Simulation summary

At the r2SCAN ΔSCF on HSE06 geometries level, an O atom (bonded to 2 Si at 1.62 to 1.68 Å with an angle of 118°; 3.7 Å from the defect's centre; 0.5 Å into the Si from the interface) at a Si dangling bond (backed by three Si, a centre of the Pb family) with added F (charge 0; 0.5 Å into the Si from the interface) in a stack of Si(001)–SiO₂ interface model 3 (remark: atoms' shifts narrowly missed their lab check; one small model of the interface; includes this model's interface dipole) shows a core-level O 1s binding-energy shift (relative to the mean line inside the amorphous SiO2 without the defect) of -1.60 eV. According to r2SCAN ΔSCF, a hydrogen–carbon defect pair (Hᵢ–C_Al) in alpha-Al₂O₃ (charge +2, atom: O with 1 C at 1.29 Å and 2 Al at 1.98 to 1.99 Å, 1.3 Å from the defect) (remark: such values missed their lab check) has a core-level O 1s binding-energy shift (relative to the perfect crystal) of 3.38 eV, an initial-state part of the O 1s shift (relative to the perfect crystal) of 3.32 eV and a final-state (screening) part of the O 1s shift (relative to the perfect crystal) of 0.06 eV. According to r2SCAN ΔSCF, Hf on Si's site next to interstitial O in α-quartz SiO2 (space group P3221) (charge -2, atom: O with 1 Si at 1.70 Å and 1 Hf at 2.01 Å, part of the defect) (remark: such values missed their lab check) has a core-level O 1s binding-energy shift (relative to the perfect crystal) of -4.40 eV, an initial-state part of the O 1s shift (relative to the perfect crystal) of -3.49 eV and a final-state (screening) part of the O 1s shift (relative to the perfect crystal) of -0.91 eV. According to HSE06 ΔSCF on r2SCAN geometries, the O atom (of those within 4 Å) whose 1s level changes most at an O vacancy holding one H (charge -1; with two electrons trapped on metals) in amorphous Ga-Zn oxide (Ga:Zn = 1:1) (remark: not checked against measurements; a learned potential made the glass; without the cell's charged background, about 0.2 eV higher per unit of positive charge; most sites are probably less stable than at charge +1) has a core-level O 1s binding-energy shift (relative to its element's mean in the defect-free film, mean over 6 sites) of -0.55 eV, a core-level O 1s binding-energy shift (relative to its element's mean in the defect-free film, lowest of 6 sites) of -1.26 eV and a core-level O 1s binding-energy shift (relative to its element's mean in the defect-free film, highest of 6 sites) of 0.34 eV. At the r2SCAN ΔSCF on r2SCAN+rVV10 geometries level, an O atom (bonded to H and O, and to Ti of the surface) of intact adsorbed H2O2 on bare, unpassivated (100) TiN (adsorption density 0.86 nm⁻²) (remark: not checked against measurements; at best metastable, as a reacted form is lower) shows a core-level O 1s binding-energy shift (relative to O bonded to H and O in gaseous H2O2, after adding the adsorbate-free surface's work function) of -4.60 eV, an initial-state part of the O 1s shift (relative to O bonded to H and O in gaseous H2O2, after adding the adsorbate-free surface's work function) of 0.54 eV and a final-state (screening) part of the O 1s shift (relative to O bonded to H and O in gaseous H2O2, after adding the adsorbate-free surface's work function) of -5.14 eV. At the r2SCAN ΔSCF level, a hydrogen–vacancy defect pair (Hᵢ–V_Be) in wurtzite BeO (space group P6₃mc) (charge -1, atom: O with 3 Be at 1.56 to 1.57 Å, 1.8 Å from the defect) (remark: such values missed their lab check) shows a core-level O 1s binding-energy shift (relative to the perfect crystal) of -1.99 eV, an initial-state part of the O 1s shift (relative to the perfect crystal) of -2.00 eV and a final-state (screening) part of the O 1s shift (relative to the perfect crystal) of 0.01 eV. According to HSE06 ΔSCF on r2SCAN+rVV10 geometries, an O atom (in C2H5O; bonded to C, and to Si of the surface) of reacted MeCHO (turned into C2H5O (with H from the slab, on Si)) on H-terminated Si₀.₅Ge₀.₅(100)-(2×1) (one H per dimer atom) (adsorption density 0.82 nm⁻²) (remark: not checked against measurements; one random arrangement of the alloy; other products may be lower) has a core-level O 1s binding-energy shift (relative to O bonded to C in gaseous MeCHO) of -2.31 eV. According to r2SCAN ΔSCF on HSE06 geometries, an O atom (bonded to 1 Al at 1.84 Å and 2 Zr at 2.06 to 2.10 Å; 1.7 Å from the defect's centre; 1.3 Å into the amorphous ZrO2 from the interface) at an O vacancy (charge +2; 1.7 Å into the amorphous ZrO2 from the interface) in a stack of a-ZrO₂/a-Al₂O₃ stack (remark: atoms' shifts narrowly missed their lab check; one small model of the interface; includes a wider rearrangement of the stack) has a core-level O 1s binding-energy shift (relative to the same atom without the defect) of 0.31 eV. According to LAK ΔSCF on r2SCAN geometries, an O atom (neighbours Zn at 1.94 Å (which has 4 O), Zn at 2.02 Å (4 O), Zn at 2.05 Å (4 O), In at 2.14 Å (6 O)) in amorphous In-Ga-Zn oxide (In:Ga:Zn = 1:1:2) (defect-free, quenched sample 4) (remark: not checked against measurements; a learned potential made the glass) has a core-level O 1s binding-energy shift (relative to its element's mean in the defect-free film) of -0.34 eV. According to HSE06 ΔSCF on r2SCAN geometries, an O atom (neighbours Zn at 1.96 Å (which has 4 O), Ga at 1.99 Å (3 O), Zn at 2.00 Å (4 O), Zn at 2.09 Å (4 O); 3.05 Å from the defect) at an O vacancy (charge 0; the missing O was bonded to 1 In, 1 Ga and 1 Zn; nearest metals Ga at 1.5 Å, Zn at 1.7 Å, In at 2.4 Å, Zn at 3.2 Å and In at 3.7 Å) in amorphous mixed oxide of indium, gallium and zinc in the atomic proportions 5:1:6 (remark: not checked against measurements; a learned potential made the glass) has a core-level O 1s binding-energy shift (relative to its element's mean in the defect-free film) of 0.23 eV. At the PBEsol ΔSCF on HSE06 geometries level, an O atom (bonded to 1 H at 0.97 Å and 2 Al at 1.86 Å; bonded to the added H; 3.1 Å into the amorphous Al2O3 from the interface) at interstitial H (charge +1; 4.0 Å into the amorphous Al2O3 from the interface) in a stack of a-Al₂O₃/a-SiO₂ stack (remark: atoms' shifts narrowly missed their lab check; one small model of the interface) shows a core-level O 1s binding-energy shift (relative to the mean line inside the amorphous Al2O3 without the defect) of 2.79 eV, an initial-state part of the O 1s shift (relative to the mean line inside the amorphous Al2O3 without the defect) of 2.37 eV and a final-state (screening) part of the O 1s shift (relative to the mean line inside the amorphous Al2O3 without the defect) of 0.42 eV. At the HSE06 ΔSCF on r2SCAN geometries level, copper replacing hafnium (Cu_Hf) in monoclinic HfO₂ (charge -3, atom: O with 3 Hf at 2.04 to 2.15 Å, 3.1 Å from the defect) (remark: such values missed their lab check) shows a core-level O 1s binding-energy shift (relative to the same site in the perfect crystal) of -1.44 eV and a core-level O 1s binding-energy shift (relative to the mean over O's sites in the perfect crystal) of -1.18 eV.